Computed values

(112̄0)-oriented V₄InGaC₂ surface (space group #187), 5.9 Å film | r²SCAN | DOS near E_F (about ±0.2 eV): 0.524 states/eV per atom
CsK2Au2 (space group Cmc21), (100) surface, 5.1 Å film | r²SCAN | DOS near E_F (about ±0.2 eV): 0.621 states/eV per atom
(101̄1)-oriented AlB2-type magnesium diboride surface (space group #191), 8.5 Å film | DFT-LDA | DOS near E_F (about ±0.2 eV): 0.262 states/eV per atom
Mg2LaZn2 (space group I4/mmm), (100) surface, 6.5 Å film | r²SCAN | DOS near E_F (about ±0.2 eV): 0.761 states/eV per atom
Y₅InTe₄ (space group #87) | HSE | DOS near E_F (about ±0.2 eV): 0.340 states/eV per atom
(101̄0)-oriented Pd₆InBi₂ surface (space group #189), 6.5 Å film | GGA-PBEsol | DOS near E_F (about ±0.2 eV): 0.551 states/eV per atom
YPd2Ga (space group Pnma), (110) surface, 7.6 Å film | HISS | DOS near E_F (about ±0.2 eV): 0.368 states/eV per atom
(100)-oriented CaZn₃Al surface (space group #107), 10.4 Å film | SOGGA | DOS near E_F (about ±0.2 eV): 0.489 states/eV per atom
ScHfTe4 (space group P2/m), sheet, 1 layer | r²SCAN+D3(BJ) | DOS near E_F (about ±0.2 eV): 0.310 states/eV per atom
(112̄0)-oriented Nb₃WCN₃ surface (space group #156), 5.9 Å film | r²SCAN | DOS near E_F (about ±0.2 eV): 0.591 states/eV per atom
NbNi₃, (0001)-cut slab, about 13 Å thick, with Ta for the outermost Nb | vdW-DF | DOS near E_F (about ±0.2 eV): 0.509 states/eV per atom
TiAgIn (space group C2/m), (001) surface, 9.6 Å film | HSE (remark: doubtful: a label or description may not fit the structure that was computed) | DOS near E_F (about ±0.2 eV): 0.396 states/eV per atom | spin polarization around the Fermi energy: 5.43 % | largest local spin magnetic moment μ_spin: 1.576 μB
CsCuF3 (space group I4/mcm), (100) surface, 12.9 Å film | r²SCAN (remark: doubtful) | DOS near E_F (about ±0.2 eV): 0.226 states/eV per atom
(112̄0)-oriented Ta₃Se₄ surface (space group #176), 10.0 Å film | GGA-PBEsol | DOS near E_F (about ±0.2 eV): 0.556 states/eV per atom
SnPtGe (space group F-43m) | optB88-vdW | DOS near E_F (about ±0.2 eV): 0.431 states/eV per atom | average band velocity magnitude at E_F: 8.139 10⁵ m/s | VRH shear modulus G: 12.87 GPa | Hill-averaged Young's modulus: 36.84 GPa | stiffness matrix element C11: 122.4 GPa | stiffness matrix element C12: 71.85 GPa
BaLaPd2Sb2 (space group P-3m1), (11-20) surface, 9.1 Å film | GGA-PBEsol (remark: doubtful) | DOS near E_F (about ±0.2 eV): 0.588 states/eV per atom
V₂MoAu, (100)-cut slab, about 9 Å thick (on the ordered crystal's own axes) | GGA-PBEsol (remark: doubtful: the cells may be in different spin or electronic states, so their differences needn't come from the stated change) | DOS near E_F (about ±0.2 eV): 1.009 states/eV per atom
(110)-oriented CoPt₂Cu surface (space group #123), 5.7 Å film | GGA-PBEsol | DOS near E_F (about ±0.2 eV): 1.155 states/eV per atom | spin polarization around the Fermi energy: -47.12 % | largest local spin magnetic moment μ_spin: 2.073 μB
(110)-oriented Fe₄Co₃PtNi₂ surface (space group #99), 4.0 Å film | HSE | DOS near E_F (about ±0.2 eV): 0.193 states/eV per atom | spin polarization around the Fermi energy: -13.27 % | largest local spin magnetic moment μ_spin: 3.385 μB
Sc4SnBiN2 (space group P-6m2), (11-20) surface, 8.3 Å film | HSE12s | DOS near E_F (about ±0.2 eV): 0.576 states/eV per atom
SrAu2AgAl2 (space group P-3m1) | HSE | DOS near E_F (about ±0.2 eV): 0.251 states/eV per atom
(111)-oriented WMo surface (space group #227), 14.5 Å film | DFT-LDA | DOS near E_F (about ±0.2 eV): 0.535 states/eV per atom
Mg5PdAg4 (space group P4/mmm), (110) surface, 9.2 Å film | HSE | DOS near E_F (about ±0.2 eV): 0.379 states/eV per atom
(112̄0)-oriented BaPtAl₂ surface (space group #160), 10.9 Å film | GGA-PBEsol (remark: doubtful) | DOS near E_F (about ±0.2 eV): 0.636 states/eV per atom